Simulation summary

formula & case & method & remark & result \\
\hline
H$_2$SO$_4$-promoted aqueous-phase hydrolysis of the Si-O linkage in the SiF$_3$-OSiH$_3$ cluster representing SiO$_2$ & 3 additional explicit water molecules, 1 M preassociated etchant, associative pathway & ωB97M-V/SMD//B3LYP-D4 & this method missed its lab check & Gibbs energy of the product complex relative to the separated reactants (25 °C) 38.1 kJ/mol \\
bare Ge(100) slab with p(2×2) dimer buckling & O atom (bonded to 3 Ge of the surface) of reacted O3 (split into O (on Ge) and O2 (on Ge)), at a coverage of 0.78/nm² & r2SCAN on r2SCAN+rVV10 geometries & other products may be lower & Bader charge of O (ground state) -1.28 e; Bader charge of O (with the core hole, counting its charge) -0.83 e; adsorbate's gain of Bader electrons with the core hole (which overstates the charge transfer) 0.50 \\